DFT results

r2SCAN predicts that Al3Hf4 (P6/mmm, hexagonal) has a formation energy of -0.4 eV per atom. PBEsol gives cubic BaMoO3 a lowest optical phonon at the zone centre (negative if imaginary) of 138.9 cm⁻¹. WC gives GePt2SiTi2 (P-4m2, tetragonal) a calculated band gap of 0.9 eV. vdW-DF-cx gives Cu4S4TeZn (I-4, tetragonal) (remark: doubtful: it includes the strain energy of another functional's geometry) a formation energy of -0.3 eV per atom. HISS predicts that CsCuF5 (Immm, orthorhombic) has a density of states within about 0.2 eV of the Fermi level of 0.065 states/eV per atom. r2SCAN predicts that CuMoRu (I4mm, tetragonal) has a density of 10.56 g/cm³, a mean distance to the nearest neighbour of 2.609 Å, a lattice constant a of 3.134 Å, a lattice constant c of 8.342 Å and a mean distance from the Mo site to its 10 nearest neighbours of 2.649 Å. r2SCAN gives AlB2GaSb4 (Pmm2, orthorhombic) ((001) plane strained biaxially by +2%) a lowest optical phonon at the zone centre (negative if imaginary) of 71.25 cm⁻¹. HSE06 gives Nb6PdPt (Pm-3) a density of states within about 0.4 eV of the Fermi level of 0.759 states/eV per atom. PBEsol gives F3Na3O3Te (R3, rhombohedral) (under an applied pressure of 3 GPa) a calculated band gap of 2.7 eV. LDA gives BeCd2Se3 (P3m1, trigonal) a volume of 23 Å³ per atom. PET-OMat-S (machine-learned potential) gives Ca2Co2AgAuGe4 (C222) (remark: not the ground state) a volume of 19 Å³ per atom. HSE06 gives GeNiTi (P-6m2, hexagonal) a bulk modulus of 172 GPa. r2SCAN predicts that Au2Se3Si (Cc, monoclinic) has a volume of 25 Å³ per atom. SOGGA predicts that Na2CdSTe (P3m1) has a mean electron effective mass of 0.13 electron masses. r²SCAN+D3(BJ)-ATM predicts that Ba3Br2Cl4 (Amm2, orthorhombic) (remark: doubtful) has a hole mass (harmonic mean over directions) of 1.235 m_e. HSE06+BSE predicts that layered antiperovskite Br3Li7O2 (I4/mmm, tetragonal) has a binding energy of the lowest direct exciton of 0.629 eV, an energy of the lowest bright exciton of 5.717 eV and a refractive index at 589 nm with excitons of 1.985.